First-principles data

Within PET-OMat-S (machine-learned potential), HfTa2WC4 (Cm) is found to have a formation energy of -0.55 eV per atom.
HfZr2Ti2N5 (I4mm) was studied in HSE06, where its density of states within about 0.2 eV of the Fermi level equals 0.328 states/eV per atom.